First-principles data

Formula & Space group & Functional & Result \\
\hline
NiFeMnSi & F$\bar{4}$3m & r2SCAN+SOC & μ$_{orb}$ of Mn (spins ∥ a) 0.010 μ_B; μ$_{orb}$ of Fe (spins ∥ a) 0.003 μ_B; μ$_{orb}$ of Ni (spins ∥ a) 0.024 μ_B \\
Ir$_{6}$CoMn & P4/mmm & r2SCAN & real permittivity ε′ at 633 nm -13; absorptive part ε$_{2}$ of the complex permittivity for 633 nm light 39 \\
SnGaPd$_{4}$Sc$_{2}$ & R$\bar{3}$m & r2SCAN & PDOS(E$_{F}$) of scandium 3d orbitals per eV per atom of Sc 0.59; PDOS(E$_{F}$) of palladium 4d orbitals per eV per atom of Pd 0.25; PDOS(E$_{F}$) of gallium 4s orbitals per eV per atom of Ga 0.044; PDOS(E$_{F}$) of gallium 4p orbitals per eV per atom of Ga 0.66; PDOS(E$_{F}$) of tin 5s orbitals per eV per atom of Sn 0.053; PDOS(E$_{F}$) of tin 5p orbitals per eV per atom of Sn 0.38 \\
Ti$_{8}$Hf & I4/mmm & r2SCAN & V$_{zz}$ at the Hf nucleus -1.86 ×10²¹ V/m²; (V$_{xx}$ − V$_{yy}$)/V$_{zz}$ at the Hf site 0.00; abs(C$_{Q}$) for Hf 152 MHz; highest Hf NQR frequency 32.5 MHz \\
Ag(O2)F & C2221 & r2SCAN & minimum O–O interatomic distance 1.24 Å; NN Ag–O separation 2.28 Å; NN Ag–F separation 2.33 Å \\
Cs2MnBr2Cl4 & I4/mmm & r2SCAN+U+rVV10 & energy separation to the next valence band of the same spin 0.00 eV \\
Zr3RhS & Cmcm & r2SCAN & wavelength of the reflectance dip 430 nm; reflectance at the dip minimum 40 % \\
ZnCuIrTi & I$\bar{4}$m2 & r2SCAN & abs. cross section per particle volume (small sphere in water, 400–700 nm) 11 μm²/μm³; abs. cross section per particle volume (small sphere in water, 700–1350 nm) 3.5 μm²/μm³ \\
SnIrNiSc & F$\bar{4}$3m & r2SCAN & real permittivity ε′ at 633 nm 4.7; absorptive part ε$_{2}$ of the complex permittivity for 633 nm light 14 \\
Ni$_{4}$Zr$_{3}$As$_{4}$ & Pm & r2SCAN & C46 -1.0 GPa \\
LuPrSe$_{3}$ & Cmcm & r2SCAN+rVV10 & c-axis hole mass m$_{h}$,c 0.31 m_e; m$_{h}$* (∥ b) 1.1 m_e; hole effective mass along a 1.2 m_e \\
ZnPd$_{2}$Ba$_{2}$ & Immm & r2SCAN & real permittivity ε′ at 633 nm -0.88; absorptive part ε$_{2}$ of the complex permittivity for 633 nm light 11 \\